{"formula": "Ga2 In6 Se7 Te1", "sg": "Cm", "xc": "r2SCAN+D3(BJ)", "electron effective mass m* [m0]": 0.13}